HSE06 predicts that a complex of a calcium substitutional on gallium and a manganese substitutional on gallium in hexagonal gallium mononitride (charge 0, spin 3/2, about Cs symmetry, nucleus: Ga with 4 N at 1.93 to 1.95 Å, 3.23 Å from the atom with the most spin, mean of 2 alike) (remark: the isotropic part lacks core polarization) has a ⁶⁹Ga principal hyperfine coupling constant (smallest in magnitude) of 17.5 MHz, an intermediate-magnitude principal value of the ⁶⁹Ga hyperfine tensor of 18.7 MHz and a ⁶⁹Ga principal hyperfine coupling constant (largest in magnitude) of 23.2 MHz.